Q: What does ωB97M-V//ωB97X-D3(BJ) give for gaseous Sn(SMe)4 (name: tetrakis(methanethiolato)tin) (remark: not checked against measurements)?
A: The vertical ionization energy is 8.86 eV, the adiabatic ionization energy is 8.22 eV, the adiabatic electron affinity is 1.13 eV and the anion vertical detachment energy is 2.32 eV.

Q: What does r2SCAN-D4//ωB97X-D3(BJ) give for gaseous CuCl2 (name: copper dichloride)?
A: The vertical ionization energy is 10.62 eV.

Q: What does PBE0-D3(BJ)//ωB97X-D3(BJ) give for gaseous FeO2 (name: iron dioxide) (remark: the double hybrid and the other functionals disagree; a ground state's spin is unsure)?
A: The vertical ionization energy is 10.72 eV.

Q: What does PBE0-D3(BJ)//ωB97X-D3(BJ) give for gaseous In(NH3) (name: ammineindium) (remark: not checked against measurements)?
A: The vertical ionization energy is 4.93 eV, the adiabatic ionization energy is 4.96 eV, the adiabatic electron affinity (the anion is in loosely held pieces) is 0.24 eV and the anion vertical detachment energy (the anion is in loosely held pieces) is 0.52 eV.

Task: estimate the r2SCAN-D4//ωB97X-D3(BJ) result for gaseous Sn(OH)(acac) (name: (acetylacetonato)(hydroxo)tin) (remark: not checked against measurements).
Answer: vertical ionization energy 8.62 eV, adiabatic ionization energy 8.06 eV, vertical electron affinity 0.27 eV, adiabatic electron affinity 0.71 eV and anion vertical detachment energy 1.04 eV

Task: estimate the ωB97M-V//ωB97X-D3(BJ) result for gaseous GeMe2(NMe2) (name: (dimethylamido)dimethylgermanium) (remark: not checked against measurements).
Answer: vertical ionization energy 6.68 eV, adiabatic ionization energy 5.68 eV, vertical electron affinity 0.58 eV, adiabatic electron affinity 1.32 eV and anion vertical detachment energy 2.10 eV

Task: estimate the r2SCAN-D4//ωB97X-D3(BJ) result for gaseous Se(NH2)(NEtMe) (name: amido(ethylmethylamido)selenium) (remark: not checked against measurements).
Answer: vertical ionization energy 8.24 eV

Task: estimate the B2GP-PLYP-D3(BJ)//ωB97X-D3(BJ) result for gaseous iPrCpH (name: 1-isopropylcyclopentadiene).
Answer: vertical ionization energy 8.05 eV and adiabatic ionization energy 7.81 eV